DFT results

CuFeSeS (space group Pmm2, no. 25) / r2SCAN meta-GGA / largest atomic moment: 3.38 μB / magnetisation: 0.00 T / lead of parallel spins over the best other order: -387 meV per magnetic atom
HoScRu<sub>2</sub>B<sub>4</sub> (space group Pmn2<sub>1</sub>, no. 31) / a learned potential, on a structure that the potential relaxed and DFT didn't / volume by a learned potential, on a structure that it relaxed and DFT didn't: 11.65 Å³ per atom / formation energy by a learned potential, on a structure that it relaxed and DFT didn't: -0.665 eV per atom / energy above rivals by a learned potential, on a structure that it relaxed and DFT didn't: 31 meV per atom
Sr2InIrO6 (space group C2/m) / HSE06 hybrid DFT / calculated least direct gap: 1.42 eV
lanthanum orthotantalate (space group C2/c, no. 15) / r2SCAN meta-GGA / density: 7.69 g/cm³ / energy above competing phases: -50 meV/atom / cohesive energy: 7.39 eV/atom
PtGe<sub>2</sub>S<sub>2</sub> (space group R-3, no. 148) / r2SCAN+rVV10 / density: 6.81 g/cm³ / energy above competing phases: 86 meV/atom / cohesive energy: 4.53 eV/atom / states at Fermi level: 0.03 per eV per atom
CuPdO<sub>2</sub> (space group Pmna, no. 53) / r2SCAN+U / highest vibration at Γ, without the longitudinal shift: 642 cm⁻¹
ordered Zr<sub>0.75</sub>Ti<sub>0.25</sub>O<sub>2</sub> (space group P2<sub>1</sub>/c, no. 14) / r2SCAN+rVV10 / energy of formation: -3.66 eV per atom
TlCuCd2Sb2Se6 (space group I-42m), temperature: 300 / HSE06 hybrid DFT / lattice thermal conductivity in its best direction at 300 K by the Boltzmann equation in HSE06: 0.28 W/(m K) / mean lattice thermal conductivity with one isotope of each element at 300 K by the Boltzmann equation in HSE06: 0.25 W/(m K) / share of the heat-carrying phonons' scattering that is by four-phonon collisions at 300 K by the Boltzmann equation in HSE06: 28.7 % / free path beyond which half of the heat is carried at 300 K by the Boltzmann equation in HSE06: 1.4 nm / lattice thermal conductivity along a at 300 K by the Boltzmann equation in HSE06: 0.23 W/(m K) / lattice thermal conductivity along b at 300 K by the Boltzmann equation in HSE06: 0.23 W/(m K)